DFT results

## RbTiTe2 (C2/c)
r2SCAN+rVV10 shifted to the HSE06 gap results
zero-frequency electronic refractive index: 2.37
high-frequency dielectric constant: 5.64
refractive index at 589 nm: 2.73
Δn(λ → ∞): 0.384
Δn(589 nm): 0.793
direct optical absorption onset E_onset at 1 μm⁻¹: 2.26 eV

## CsK2LaV2O8 (P21/m)
r2SCAN shifted to the HSE06 gap results
direct optical absorption onset E_onset at 1 μm⁻¹: 5.35 eV
calculated optical absorption onset relative to Eg: 0.02 eV
direct optical absorption onset E_onset at 10 μm⁻¹: 5.46 eV
direct contribution to the absorption coefficient at 589 nm: 0.00 per μm
ideal solar cell efficiency η (thickness L = 0.5 μm, direct absorption): 0.0 %

## Y3Pt2In3 (P-62m)
r²SCAN results
Fermi-level DOS including spin-orbit effects: 0.52 per eV per atom

## LaNiRhSn2 (P4/nmm)
r²SCAN results
enthalpy of formation: -0.68 eV per atom

## BaGa2O4 (Ama2)
r²SCAN results
bulk/shear modulus ratio: 2.32
longitudinal speed of sound: 5.04 km s⁻¹
transverse sound velocity: 2.64 km s⁻¹
average acoustic velocity: 2.95 km s⁻¹
Debye temperature: 351 K
glass limit of κ_lat: 0.91 W m⁻¹ K⁻¹

## TiCu2Au2 (C2/m)
r²SCAN results
color coordinate L*: 77
CIELAB a* (+ red, − green): 1
CIELAB b*: 1
metric chroma C*ab: 1

## C18H13BrN2O2 (Pc)
r2SCAN+rVV10 results
mean Bader charge on carbon atoms: 0.13 e
mean Bader charge on hydrogen atoms: 0.14 e
mean Bader charge on oxygen atoms: -1.23 e
mean Bader charge on nitrogen atoms: -0.86 e
mean Bader charge on bromine atoms: -0.10 e

## Bi2ZnCrO6 (Cm)
r2SCAN+U results
energy separation to the next valence band of the same spin: 0.39 eV

## Sr4InGa3 (Pmm2)
r²SCAN results
mean Bader charge on strontium atoms: 1.30 e
mean Bader charge on indium atoms: -1.33 e
mean Bader charge on gallium atoms: -1.29 e

## La2MgIn9 (P4/mmm)
r²SCAN results
bulk elastic modulus: 52 GPa

## PuPt2Si2 (P4/nmm)
r²SCAN results
enthalpy of formation: -1.05 eV per atom

## HfPd5In2 (I4/mmm)
r²SCAN results
Hf 5d orbital occupancy per atom: 2.7
normalized first moment of the occupied Hf 5d projected density of states about EF: -3.31 eV
Pd 4d orbital occupancy per atom: 9.3
normalized first moment of the occupied Pd 4d projected density of states about EF: -3.42 eV
In 5s orbital occupancy per atom: 1.0
normalized first moment of the occupied In 5s projected density of states about EF: -6.74 eV